DFT results

At the transition-state theory on rev-vdW-DF2//r2SCAN+rVV10 level, the reaction [C3H4F3S]* + HfCl4 → Cl* + [C3H4F3S]HfCl3 at a full inhibitor layer of CF3C2H4SH (bound by CF3C2H4SH → C3H4SF3* + ½ H2; 6.1 per nm²), less one molecule per cell, on bare tungsten(110) (1.48 nm² supercell, gas pressure 10 Pa) (remark: not checked against measurements; from a constrained structure, not a true saddle; the reference layer relaxed to a lower form; the top may be a constrained point on the way into the layer; with estimated vibrations) shows an Arrhenius activation energy referenced to the adsorbed state at 250 °C of 1.97 eV, a lg(k/s⁻¹) for the reaction starting from the adsorbed state, 250 °C of -7.3, a log10 of the reverse rate constant in s⁻¹ at 250 °C of 1.2 and a log10 of the reaction probability at 250 °C of -22.0.
At the transition-state theory on r2SCAN+rVV10 level, the reaction [C7H6O]* + Ru(tmm)(CO)3 → [C7H6O]Ru(tmm)(CO)2* + CO (Ru(tmm)(CO)3 = tricarbonyl(trimethylenemethane)ruthenium) at a full inhibitor layer of benzaldehyde (bound by benzaldehyde → benzaldehyde*; 2.2 per nm²) on clean TiN (100) facet (1.78 nm² supercell, gas pressure 10 Pa) (remark: not checked against measurements; a higher saddle may lie on the way; an unconfirmed saddle; other bonds change too; with estimated vibrations) shows an Arrhenius activation energy referenced to the adsorbed state at 250 °C of 1.73 eV, a log10 of the prefactor of the reaction from the adsorbed state in s⁻¹ at 250 °C of 13.1, a lg(k/s⁻¹) for the reaction starting from the adsorbed state, 250 °C of -3.6 and a log10 of the reaction probability at 250 °C of -18.1.